formula, system, functional, remark, "EB(In 3d5/2) (adsorbate-free surface E_vac = 0, calibrated to one experimental line) [eV]"
clean bixbyite In2O3(111) surface, "surface In atom (bonded to 4 O, and to 2 F of the adsorbate; 1.0 Å below the adsorbate-free surface's top heavy atom) beside reacted MoF6 (split into F5MoO (with O from the slab, on In) and F (on In)), coverage 0.56 per nm²", HSE06 ΔSCF on r2SCAN+rVV10 geometries, "its lab check passed, but had no case like this; its calibration, in a metal, may not carry over; other products may be lower", 449.84